DFT results

At the PBE0-D4//rev-vdW-DF2 level, solid FeTi2(OiPr)9Cl (molecular crystal, space group P-1, 2 formula units per primitive cell, an ordered model of a disordered crystal) (remark: the same calculation in rev-vdW-DF2 missed its lab check on differences between like compounds) shows a sublimation energy excluding zero-point and thermal contributions of 142.6 kJ mol⁻¹, a molar enthalpy of sublimation at T = 298 K, taken as the electronic sublimation energy minus 2RT of 137.7 kJ mol⁻¹ and a DFT-D4 dispersion term in the electronic sublimation energy of 160.3 kJ mol⁻¹. According to rev-vdW-DF2, solid Ga(C9H15N2)2(Me) (C9H15N2 has SMILES CC(C)(C)NCc1ccc[n-]1) (molecular crystal, space group P21/c, Z = 8 in the primitive cell, hypothetical structure based on the Al analogue) (remark: this method missed its lab check on differences between like compounds; this functional's sublimation energies depend on the pseudopotentials) has a sublimation energy excluding zero-point and thermal contributions of 135.2 kJ mol⁻¹, a molar enthalpy of sublimation at T = 298 K, taken as the electronic sublimation energy minus 2RT of 130.2 kJ mol⁻¹, a cohesive energy of the crystal relative to unrelaxed molecules of 140.6 kJ mol⁻¹ and a ΔE_relax (isolated molecule, crystal geometry → optimized geometry) of -5.4 kJ mol⁻¹. According to r2SCAN-D4//rev-vdW-DF2, solid Hf(C14H25N2)2(NMe2)2 (C14H25N2 has SMILES CC(=NC1CCCCC1)[N-]C1CCCCC1) (molecular crystal, space group P21/c, Z = 4 in the primitive cell, hypothetical structure based on the Zr analogue) (remark: the same calculation in rev-vdW-DF2 missed its lab check on differences between like compounds) has a sublimation energy excluding zero-point and thermal contributions of 155.2 kJ mol⁻¹, a molar enthalpy of sublimation at T = 298 K, taken as the electronic sublimation energy minus 2RT of 150.2 kJ mol⁻¹ and a DFT-D4 dispersion term in the electronic sublimation energy of 115.7 kJ mol⁻¹. According to rev-vdW-DF2, solid Gd(C9H15O2)3(phen) (C9H15O2 has SMILES CC(C)C(=O)C=C([O-])C(C)C) (molecular crystal, space group P21/c, Z = 4 in the primitive cell, hypothetical structure based on the Dy analogue) (remark: this method missed its lab check on differences between like compounds; this functional's sublimation energies depend on the pseudopotentials) has a sublimation energy excluding zero-point and thermal contributions of 199.1 kJ mol⁻¹, a molar enthalpy of sublimation at T = 298 K, taken as the electronic sublimation energy minus 2RT of 194.2 kJ mol⁻¹, a cohesive energy of the crystal relative to unrelaxed molecules of 223.0 kJ mol⁻¹ and a ΔE_relax (isolated molecule, crystal geometry → optimized geometry) of -23.8 kJ mol⁻¹. According to r2SCAN+rVV10//rev-vdW-DF2, the sublimation Al2(C7H16NO)2(tBu)4(s) → Al2(C7H16NO)2(tBu)4(g) (C7H16NO has SMILES CC(C)(C)NCCC[O-]) (molecular crystal, C2/c, Z = 4 per primitive cell, hypothetical packing taken from the Ga analogue, ordered model of a disordered structure) (remark: the same calculation in rev-vdW-DF2 missed its lab check on differences between like compounds) has a sublimation energy excluding zero-point and thermal contributions of 194.5 kJ mol⁻¹ and a molar enthalpy of sublimation at T = 298 K, taken as the electronic sublimation energy minus 2RT of 189.5 kJ mol⁻¹.